Simulation summary

Formula & Symmetry & Theory & Remark & ΔE$_{f}$ [eV/atom] \\
\hline
TiAl$_{2}$Si$_{2}$ & No. 164 & LAK & - & -0.04 \\
ordered Ta$_{0.25}$Nb$_{0.75}$S$_{2}$ & No. 12 & DFT (LDA) & - & -1.40 \\
In$_{2}$BiSbO$_{8}$ & No. 71 & TPSS & doubtful: it includes the strain energy of another functional's geometry & -1.35 \\
MgBe$_{2}$ZnSe$_{2}$S$_{2}$ & No. 3 & r2SCAN+D3(BJ)-ATM & - & -1.11 \\